DFT results

radium thulium oxide Ra3Tm4O9 (space group R-3) by DFT-r2SCAN → theoretical density 9.29 g/cm³